Crystal & Case & Theory & Remark & Result \\
\hline
amorphous SiO$_{2}$ with 4.1 OH/nm² & band of the torsion of OH bonded to Si (mixed with the motion of the slab's own bonds; skeletal bend at Si bonded to four O; one mode per cell) at the reacting site after the step O-H* + SiMe3(NEt2) → O-SiMe2(NEt2)* + CH4, supercell cross-section 1.5 nm² & DFT-PBEsol & not checked against measurements; one small patch, and a learned potential made the glass; the product may have lower forms; less sure, as it couples to atoms that were held; rough, from few k-points & IR intensity per cell summed over both in-plane directions 280 km/mol \\
OH-terminated Si(111) (one OH per surface Si atom) & band of the antisymmetric deformation of CH3 bonded to Si (6 modes per cell) at the reacting site after the step O-H* + SiMe3(NMe2) → O-SiMe3* + HNMe2, supercell cross-section 1.2 nm² & rev-vdW-DF2 & not checked against measurements; an idealized termination; the product may have lower forms & infrared intensity I$_{⊥}$ (per cell, field perpendicular to the surface plane) 9.7 km/mol \\
amorphous Si3N4 with 4.3 F and 4.3 NH per nm² & band of the N-H stretch of NH bonded to two Si (2 modes per cell), supercell cross-section 1.2 nm² & rev-vdW-DF2 & not checked against measurements; one small patch, and a learned potential made the glass & infrared intensity I$_{⊥}$ (per cell, field perpendicular to the surface plane) 30 km/mol \\